First-principles data

formula; space group; functional; remark; result
Al₂Ga₂La; I4/mmm; DFT-r2SCAN; -; net magnetization 0.00 μB/atom
Nb₄AlC₃(0001) (P6₃/mmc) on top of Bi₂Se₃O₁₀(110) (C2/c), lattice match 2; -; r2SCAN+rVV10; -; "shortest interfacial contact distance 1.92 Å; dipole-induced potential shift at the interface -0.146 eV"
Al₀.₀₆₂₅Ga₀.₉₃₇₅As₀.₅₆₂₅Sb₀.₄₃₇₅/In₀.₅Al₀.₅As₀.₉₃₇₅Sb₀.₀₆₂₅ heterojunction (substrate: InP(001)); -; HSE06 + SOC; -; "conduction-band offset (In₀.₅Al₀.₅As₀.₉₃₇₅Sb₀.₀₆₂₅ minus Al₀.₀₆₂₅Ga₀.₉₃₇₅As₀.₅₆₂₅Sb₀.₄₃₇₅) 0.00216 eV; valence-band offset (Al₀.₀₆₂₅Ga₀.₉₃₇₅As₀.₅₆₂₅Sb₀.₄₃₇₅ minus In₀.₅Al₀.₅As₀.₉₃₇₅Sb₀.₀₆₂₅) 0.500 eV; theoretical E_g(Al₀.₀₆₂₅Ga₀.₉₃₇₅As₀.₅₆₂₅Sb₀.₄₃₇₅) 0.764 eV; theoretical E_g(In₀.₅Al₀.₅As₀.₉₃₇₅Sb₀.₀₆₂₅) 1.27 eV"
SrO(100) (Fm3̄m) with a Th(100) (Fm3̄m) overlayer; -; r2SCAN+rVV10 with HSE06 band edges; this method failed a lab check: a barrier's change between two metals on one substrate; "n-type Schottky barrier 0.151 eV; p-type Schottky barrier 4.62 eV"
TmAu(100) (Pm3̄m) on top of ScBO₃(101̄4) (R3̄c), lattice match 2; -; r2SCAN+rVV10; this method failed a lab check: work of separation; work per unit area to separate the interface into two free surfaces 1.47 J/m2
MoP(0001) (P6̄m2) on top of CaIn₂P₂(0001) (P6₃/mmc); -; r2SCAN+rVV10; -; "shortest interfacial contact distance 2.66 Å; dipole-induced potential shift at the interface -0.174 eV"
CuAl(001) (C2/m) on top of RbTbS₂(101̄4) (R3̄m); -; r2SCAN+rVV10; this method failed a lab check: work of separation; work per unit area to separate the interface into two free surfaces 1.01 J/m2
P(010) (Cmce) on top of CaO(100) (Fm3̄m); -; r2SCAN+rVV10; -; "work per unit area to separate the interface into two free surfaces 0.431 J/m2; shortest interfacial contact distance 3.19 Å; dipole-induced potential shift at the interface 0.565 eV"
Au(001)/BaF₂(110) stack; -; r2SCAN+rVV10 with HSE06 band edges; -; n-type Schottky barrier 4.92 eV
Ia-3 Lu2O3(110) on Fm-3m Li2Se(110); -; r2SCAN+rVV10; -; "work per unit area to separate the interface into two free surfaces 1.03 J/m2; shortest interfacial contact distance 1.85 Å; dipole-induced potential shift at the interface -1.52 eV"
Si₀.₄₆₈₇₅Ge₀.₄₆₈₇₅Sn₀.₀₆₂₅/Ge₀.₈₇₅Si₀.₁₂₅ heterojunction (substrate: Si₀.₅Ge₀.₅(001)); -; HSE06 + SOC; -; "conduction-band offset (Ge0.875Si0.125 minus Si0.46875Ge0.46875Sn0.0625) 0.184 eV; valence-band offset (Si0.46875Ge0.46875Sn0.0625 minus Ge0.875Si0.125) -0.224 eV; theoretical E_g(Si₀.₄₆₈₇₅Ge₀.₄₆₈₇₅Sn₀.₀₆₂₅) 0.817 eV; theoretical E_g(Ge0.875Si0.125) 0.777 eV"
NdMg₂(110) (Fd3̄m) on top of CdSnAs₂(110) (I4̄2d); -; r2SCAN+rVV10; this method failed a lab check: work of separation; work per unit area to separate the interface into two free surfaces 2.14 J/m2